Computed values

the RPA on parting layers (on PBEsol's orbitals, with r2SCAN+D4's spacing and relaxation) gives HAsO3 (arsenenic acid) (space group P-1, no. 2) a RPA exfoliation energy of 36.2 meV Å⁻².